Computed values

r²SCAN+rVV10 gives RbAgUS3 in Cmcm an elongation of the equilibrium crystal habit of 1.01, a degree of flatness of the equilibrium particle shape of 1.44, a percentage of total facet area from the dominant form in the equilibrium morphology of 43 %, an average surface energy γ_avg of the Wulff particle of 0.50 J/m2, a ΔE_f (5 nm particle) of -1.289 eV per atom and an equilibrium morphology sphericity of 0.87.
r²SCAN gives ZnSc₃N₂ in P6₃/mmc, No. 194 (remark: with most of the surface rearranged) an elongation of the equilibrium crystal habit of 1.25, a degree of flatness of the equilibrium particle shape of 1, an average surface energy γ_avg of the Wulff particle of 1.34 J/m2, a ΔE_f (5 nm particle) of -1.334 eV per atom and an equilibrium morphology sphericity of 0.90.
r²SCAN gives GaSiO3 in P-31m an elongation of the equilibrium crystal habit of 1.12, a degree of flatness of the equilibrium particle shape of 1, a percentage of total facet area from the dominant form in the equilibrium morphology of 57 %, an average surface energy γ_avg of the Wulff particle of 1.26 J/m2, a ΔE_f (5 nm particle) of -2.348 eV per atom and an equilibrium morphology sphericity of 0.95.
r²SCAN+rVV10 predicts that Sc₂Mg₂Ag in I4/mmm, No. 139 has an elongation of the equilibrium crystal habit of 1, a degree of flatness of the equilibrium particle shape of 1.24, a percentage of total facet area from the dominant form in the equilibrium morphology of 33 %, an average surface energy γ_avg of the Wulff particle of 1.17 J/m2, a ΔE_f (5 nm particle) of 0.093 eV per atom and an equilibrium morphology sphericity of 0.93.
r²SCAN+rVV10 predicts that Na₈As₂S in C2/m, No. 12 has an elongation of the equilibrium crystal habit of 1.01, a degree of flatness of the equilibrium particle shape of 1.21, a percentage of total facet area from the dominant form in the equilibrium morphology of 43 %, an average surface energy γ_avg of the Wulff particle of 0.39 J/m2, a ΔE_f (5 nm particle) of -0.630 eV per atom and an equilibrium morphology sphericity of 0.87.
r²SCAN+rVV10 gives NaSr₆Ni₈Ir₂Zn₃Si₂ in P2₁/m, No. 11 an elongation of the equilibrium crystal habit of 1.06, a degree of flatness of the equilibrium particle shape of 3.32, a percentage of total facet area from the dominant form in the equilibrium morphology of 65 %, an average surface energy γ_avg of the Wulff particle of 0.64 J/m2, a ΔE_f (5 nm particle) of -0.122 eV per atom and an equilibrium morphology sphericity of 0.70.
r²SCAN+rVV10 predicts that NdCoSi in I4₁md, No. 109 has an elongation of the equilibrium crystal habit of 1.05, a degree of flatness of the equilibrium particle shape of 1, a percentage of total facet area from the dominant form in the equilibrium morphology of 33 %, an average surface energy γ_avg of the Wulff particle of 1.55 J/m2, a ΔE_f (5 nm particle) of -0.281 eV per atom and an equilibrium morphology sphericity of 0.96.
r²SCAN predicts that SnV₆O₁₂ in R3̄, No. 148 has an elongation of the equilibrium crystal habit of 1, a degree of flatness of the equilibrium particle shape of 1.03, an average surface energy γ_avg of the Wulff particle of 0.93 J/m2 and a ΔE_f (5 nm particle) of -2.401 eV per atom.
r²SCAN gives TiVC2 in Fd-3m an elongation of the equilibrium crystal habit of 1, a degree of flatness of the equilibrium particle shape of 1, a percentage of total facet area from the dominant form in the equilibrium morphology of 100 %, an average surface energy γ_avg of the Wulff particle of 1.53 J/m2 and a ΔE_f (5 nm particle) of -0.634 eV per atom.
r²SCAN gives La2Sc2O in P4/mmm an elongation of the equilibrium crystal habit of 1.05, a degree of flatness of the equilibrium particle shape of 1, a percentage of total facet area from the dominant form in the equilibrium morphology of 29 %, an average surface energy γ_avg of the Wulff particle of 1.18 J/m2, a ΔE_f (5 nm particle) of -1.060 eV per atom and an equilibrium morphology sphericity of 0.95.
r²SCAN+rVV10 gives Dy6HgSi2 in Immm an elongation of the equilibrium crystal habit of 1.02, a degree of flatness of the equilibrium particle shape of 1.02, a percentage of total facet area from the dominant form in the equilibrium morphology of 28 %, an average surface energy γ_avg of the Wulff particle of 1.38 J/m2, a ΔE_f (5 nm particle) of -0.344 eV per atom and an equilibrium morphology sphericity of 0.96.
r²SCAN+rVV10 gives Mg3In2Cl8 in P63mc an elongation of the equilibrium crystal habit of 1 and a ΔE_f (5 nm particle) of -1.768 eV per atom.
r²SCAN gives Zn₁₄InGa₃O₂₀ in P2₁/m, No. 11 an elongation of the equilibrium crystal habit of 1.05, a degree of flatness of the equilibrium particle shape of 2.87, a percentage of total facet area from the dominant form in the equilibrium morphology of 62 %, an average surface energy γ_avg of the Wulff particle of 0.62 J/m2, a ΔE_f (5 nm particle) of -1.653 eV per atom and an equilibrium morphology sphericity of 0.72.
r²SCAN gives monoclinic Gd₂MoO₆ an elongation of the equilibrium crystal habit of 1.16, a degree of flatness of the equilibrium particle shape of 1.05, a percentage of total facet area from the dominant form in the equilibrium morphology of 27 %, an average surface energy γ_avg of the Wulff particle of 0.94 J/m2, a ΔE_f (5 nm particle) of -3.046 eV per atom and an equilibrium morphology sphericity of 0.92.
r²SCAN predicts that VW₄O₁₂ in Immm, No. 71 (remark: with most of the surface rearranged) has an elongation of the equilibrium crystal habit of 1.17, a degree of flatness of the equilibrium particle shape of 1.32, a percentage of total facet area from the dominant form in the equilibrium morphology of 63 %, an average surface energy γ_avg of the Wulff particle of 0.89 J/m2, a ΔE_f (5 nm particle) of -2.159 eV per atom and an equilibrium morphology sphericity of 0.91.
r²SCAN gives Ba₉Sc₂Hf₆O₂₃F₂ in I4/mmm, No. 139 an elongation of the equilibrium crystal habit of 1, a degree of flatness of the equilibrium particle shape of 1.45, an average surface energy γ_avg of the Wulff particle of 0.96 J/m2 and a ΔE_f (5 nm particle) of -3.502 eV per atom.
r²SCAN+U predicts that Sr₈Ti₇O₂₀(O₂)₂ in P1̄, No. 2 has an elongation of the equilibrium crystal habit of 1.09, a degree of flatness of the equilibrium particle shape of 2.11, a percentage of total facet area from the dominant form in the equilibrium morphology of 54 %, an average surface energy γ_avg of the Wulff particle of 0.86 J/m2, a ΔE_f (5 nm particle) of -3.153 eV per atom and an equilibrium morphology sphericity of 0.77.
r²SCAN gives Hf4ZrN5 in I4/m an elongation of the equilibrium crystal habit of 1, a degree of flatness of the equilibrium particle shape of 1, an average surface energy γ_avg of the Wulff particle of 1.63 J/m2, a ΔE_f (5 nm particle) of -1.718 eV per atom and an equilibrium morphology sphericity of 0.81.
r²SCAN+rVV10 gives Cs₂PbC₁₄Bi₆ in P1, No. 1 an elongation of the equilibrium crystal habit of 1.1, a degree of flatness of the equilibrium particle shape of 5.89, a percentage of total facet area from the dominant form in the equilibrium morphology of 75 %, an average surface energy γ_avg of the Wulff particle of 0.41 J/m2, a ΔE_f (5 nm particle) of 0.090 eV per atom and an equilibrium morphology sphericity of 0.55.
r²SCAN+rVV10 predicts that Rb₂Nb₄₀Sb₁₁Te₄I₂ in Imm2, No. 44 has an elongation of the equilibrium crystal habit of 1.03, a degree of flatness of the equilibrium particle shape of 13.36, a percentage of total facet area from the dominant form in the equilibrium morphology of 88 %, an average surface energy γ_avg of the Wulff particle of 0.31 J/m2 and an equilibrium morphology sphericity of 0.37.
r²SCAN gives SrGa₄O₇ in C2/c, No. 15 an elongation of the equilibrium crystal habit of 1.13, a degree of flatness of the equilibrium particle shape of 1.08, a percentage of total facet area from the dominant form in the equilibrium morphology of 28 %, an average surface energy γ_avg of the Wulff particle of 1.12 J/m2, a ΔE_f (5 nm particle) of -2.176 eV per atom and an equilibrium morphology sphericity of 0.94.
r²SCAN+rVV10 predicts that Pb₃SnTe₄ in P4/mmm, No. 123 has an elongation of the equilibrium crystal habit of 1.1, a degree of flatness of the equilibrium particle shape of 1, a percentage of total facet area from the dominant form in the equilibrium morphology of 49 %, an average surface energy γ_avg of the Wulff particle of 0.35 J/m2, a ΔE_f (5 nm particle) of -0.334 eV per atom and an equilibrium morphology sphericity of 0.88.
r²SCAN+rVV10 predicts that InTeS in P21/c has an elongation of the equilibrium crystal habit of 1.22, a degree of flatness of the equilibrium particle shape of 1.06, a percentage of total facet area from the dominant form in the equilibrium morphology of 34 %, an average surface energy γ_avg of the Wulff particle of 0.36 J/m2, a ΔE_f (5 nm particle) of -0.413 eV per atom and an equilibrium morphology sphericity of 0.91.
r²SCAN+rVV10 gives Mg₃ZnN in Pm3̄m, No. 221 an elongation of the equilibrium crystal habit of 1, a degree of flatness of the equilibrium particle shape of 1, a percentage of total facet area from the dominant form in the equilibrium morphology of 72 %, an average surface energy γ_avg of the Wulff particle of 1.04 J/m2 and a ΔE_f (5 nm particle) of -0.258 eV per atom.